DFT results

[GGA-PBEsol] trigonal SnGe5Se5Te (P3m1), at 1 GPa: lowest optical phonon at the zone centre (negative if imaginary) = 38.24 cm⁻¹